MoSi2 in #139, substitutional Zn on the Mo site (Zn_Mo) | r²SCAN (remark: not checked against measurements) | formation energy relative to that of Zn's most stable site (extreme Mo-rich limit, where a native defect costs no energy): 6.82 eV | formation energy relative to that of Zn's most stable site (extreme Si-rich limit, where a native defect costs no energy): 0.00 eV | formation energy relative to that of Zn's most stable site (chemical potentials midway between their two extremes): 2.39 eV
TiSi2 in Fddd, Zn on Si's site, with a the shortest axis and c the longest | RPBE (remark: not checked against measurements) | formation energy relative to that of Zn's most stable site (extreme Ti-rich limit, where a native defect costs no energy): 0.00 eV | formation energy relative to that of Zn's most stable site (extreme Si-rich limit, where a native defect costs no energy): 1.94 eV | formation energy relative to that of Zn's most stable site (chemical potentials midway between their two extremes): 0.00 eV